Calculated properties

Formula & Space group & Functional & Remark & Enthalpy of mixing ΔH$_{mix}$ from the R3m end members Al$_4$PSb$_3$ and In$_4$PSb$_3$ [meV atom⁻¹] \\
\hline
AlIn7P2Sb6 & Pm & HSE06 hybrid DFT & doubtful: it includes the strain energy of another functional's geometry & 18.58 \\
Al3InPSb3 & Pm & r2SCAN meta-GGA & - & -5.584 \\